With r2SCAN meta-GGA, we obtain for monoclinic lithium yttrium iodide [C2] a ρ of 4.20 g cm⁻³, an E_compound − E_competing phases of 31 meV/atom and an atomization energy per atom of 3.10 eV per atom.
With r2SCAN meta-GGA, we obtain for monoclinic Li₄Sr₃CaGa₃AlN₈ [Pm] a ρ of 4.48 g cm⁻³, an E_compound − E_competing phases of 11 meV/atom and an atomization energy per atom of 4.07 eV per atom.
Calculations on trigonal CsCaGeTe₃ [P-31m] with r2SCAN+rVV10 yield a ρ of 4.35 g cm⁻³, an E_compound − E_competing phases of 8 meV/atom and an atomization energy per atom of 3.49 eV per atom.
Calculations on tetragonal Ni₂MnGa [I4/mmm] with r2SCAN meta-GGA yield a ρ of 8.38 g cm⁻³, an E_compound − E_competing phases of -38 meV/atom, an atomization energy per atom of 4.23 eV per atom and a density of states at the Fermi level of 0.35 per eV per atom. In experiments on Ni2MnGa (Fm-3m), the density is 8.13 g/cm³ (single crystal).
Calculations on monoclinic LiCaLuMg₃N₄ [Pc] with r2SCAN meta-GGA yield a ρ of 4.74 g cm⁻³, an E_compound − E_competing phases of 46 meV/atom and an atomization energy per atom of 4.32 eV per atom.
Calculations on hexagonal NaTa₇Sn₂C₆ [P-6m2] with r2SCAN meta-GGA yield a ρ of 12.02 g cm⁻³, an E_compound − E_competing phases of 74 meV/atom, an atomization energy per atom of 7.35 eV per atom and a density of states at the Fermi level of 0.33 per eV per atom.
With r2SCAN+rVV10, we obtain for tetragonal Hf₂Ge₂TeSe [P4mm] a ρ of 9.54 g cm⁻³, an E_compound − E_competing phases of 20 meV/atom, an atomization energy per atom of 5.38 eV per atom and a density of states at the Fermi level of 0.09 per eV per atom.
Calculations on monoclinic In₃₂Sn₂Bi₃₀O [Pm] with r2SCAN+rVV10 yield a ρ of 8.66 g cm⁻³, an E_compound − E_competing phases of 40 meV/atom, an atomization energy per atom of 2.67 eV per atom and a density of states at the Fermi level of 0.30 per eV per atom.
With r2SCAN meta-GGA, we obtain for monoclinic Zn₄Al₂SbAsSe₄ [C2] a ρ of 4.80 g cm⁻³, an E_compound − E_competing phases of 41 meV/atom and an atomization energy per atom of 3.06 eV per atom.
Calculations on triclinic zinc orthoborate [P-1] with r2SCAN+rVV10 yield a ρ of 4.28 g cm⁻³, an E_compound − E_competing phases of 33 meV/atom and an atomization energy per atom of 5.23 eV per atom.
With r2SCAN meta-GGA, we obtain for NbSiBi [P4/nmm] a ρ of 9.33 g cm⁻³, an E_compound − E_competing phases of 214 meV/atom, an atomization energy per atom of 4.68 eV per atom and a density of states at the Fermi level of 0.28 per eV per atom.
With r2SCAN meta-GGA, we obtain for cubic titanium(IV) nitride [Pm-3m] a ρ of 4.67 g cm⁻³, an E_compound − E_competing phases of 288 meV/atom, an atomization energy per atom of 6.16 eV per atom and a density of states at the Fermi level of 0.34 per eV per atom.
Calculations on Ni7Pt4Te [I4/mmm] with r2SCAN meta-GGA yield a ρ of 12.80 g cm⁻³, an E_compound − E_competing phases of 43 meV/atom, an atomization energy per atom of 4.90 eV per atom and a density of states at the Fermi level of 0.97 per eV per atom.
With r2SCAN+U, we obtain for Cu3HfTa3O11 [C2/c] a ρ of 8.43 g cm⁻³ and an E_compound − E_competing phases of 43 meV/atom.
Calculations on triclinic Ba₂Ru₇O₁₈ [P-1] with r2SCAN meta-GGA yield a ρ of 6.46 g cm⁻³, an E_compound − E_competing phases of -4 meV/atom and an atomization energy per atom of 5.19 eV per atom.
Calculations on tetragonal CaTm₂Ru₂ [I4/mmm] with r2SCAN meta-GGA yield a ρ of 8.90 g cm⁻³ and a density of states at the Fermi level of 0.648 per eV per atom.
With r2SCAN meta-GGA, we obtain for orthorhombic Zr₃Si₂As₄ [Pmm2] a ρ of 6.32 g cm⁻³, an E_compound − E_competing phases of 36 meV/atom, an atomization energy per atom of 5.09 eV per atom and a density of states at the Fermi level of 0.29 per eV per atom.
Calculations on orthorhombic manganese disilicide [Cmce] with r2SCAN meta-GGA yield a ρ of 4.73 g cm⁻³, an E_compound − E_competing phases of 19 meV/atom, an atomization energy per atom of 4.40 eV per atom and a density of states at the Fermi level of 0.09 per eV per atom. In the lab, MnSi2 (tetragonal) shows a density of 5.24 g/cm³.
Calculations on monoclinic Sr₁₆HgHf₇O₃₂ [P2/m] with r2SCAN meta-GGA yield a ρ of 6.53 g cm⁻³, an E_compound − E_competing phases of 49 meV/atom and an atomization energy per atom of 6.16 eV per atom.
Calculations on tetragonal SrZr₅SbN₃ [I-4m2] with r2SCAN meta-GGA yield a ρ of 6.33 g cm⁻³, an atomization energy per atom of 6.14 eV per atom and a density of states at the Fermi level of 0.486 per eV per atom.
With r2SCAN meta-GGA, we obtain for rhombohedral Zr₃C₂Bi₂ [R-3m] a ρ of 8.33 g cm⁻³, an E_compound − E_competing phases of -33 meV/atom, an atomization energy per atom of 6.05 eV per atom and a density of states at the Fermi level of 0.22 per eV per atom.
Calculations on cubic KNa₇ [Fm-3m] with r2SCAN meta-GGA yield a ρ of 0.99 g cm⁻³, an E_compound − E_competing phases of 25 meV/atom, an atomization energy per atom of 1.02 eV per atom and a density of states at the Fermi level of 0.49 per eV per atom.
Calculations on trigonal Ca₃MgSnTe₅ [P3m1] with r2SCAN+rVV10 yield a ρ of 4.58 g cm⁻³, an E_compound − E_competing phases of 80 meV/atom and an atomization energy per atom of 3.78 eV per atom.
Calculations on triclinic Gd₁₂V₁₁O₃₆ [P-1] with r2SCAN meta-GGA yield a ρ of 7.35 g cm⁻³, an E_compound − E_competing phases of 16 meV/atom and an atomization energy per atom of 6.68 eV per atom.
Calculations on monoclinic NiPd₇In₂Al₂ [Pm] with r2SCAN+rVV10 yield a ρ of 10.05 g cm⁻³, an E_compound − E_competing phases of 58 meV/atom, an atomization energy per atom of 4.68 eV per atom and a density of states at the Fermi level of 0.43 per eV per atom.
Calculations on monoclinic Mg₈Ta₄O₁₇ [C2] (spin-restricted) with r2SCAN+U yield a ρ of 6.15 g cm⁻³.
With r2SCAN meta-GGA, we obtain for rhombohedral Ta₁₆CuGe₄C₈Se₈ [R3m] a ρ of 11.06 g cm⁻³, an E_compound − E_competing phases of 27 meV/atom, an atomization energy per atom of 6.85 eV per atom and a density of states at the Fermi level of 0.27 per eV per atom.
With r2SCAN meta-GGA, we obtain for Mg2Ni6C [Fm-3m] a ρ of 6.94 g cm⁻³, an E_compound − E_competing phases of -64 meV/atom, an atomization energy per atom of 4.51 eV per atom and a density of states at the Fermi level of 0.09 per eV per atom.
Calculations on monoclinic Sc₆N₅F [C2/m] with r2SCAN meta-GGA yield a ρ of 4.31 g cm⁻³, an E_compound − E_competing phases of -7 meV/atom, an atomization energy per atom of 6.39 eV per atom and a density of states at the Fermi level of 0.23 per eV per atom.
With r2SCAN meta-GGA, we obtain for tetragonal Pt₄Sn [I4/m] a ρ of 18.45 g cm⁻³, an atomization energy per atom of 5.39 eV per atom and a density of states at the Fermi level of 0.632 per eV per atom.
With r2SCAN meta-GGA, we obtain for hexagonal W₃PtC₂ [P-6m2] a ρ of 17.57 g cm⁻³, an atomization energy per atom of 7.61 eV per atom and a density of states at the Fermi level of 0.271 per eV per atom.
Calculations on monoclinic Mn₃Ge₂O₁₀ [Cm] with r2SCAN meta-GGA yield a ρ of 4.26 g cm⁻³ and an atomization energy per atom of 4.94 eV per atom.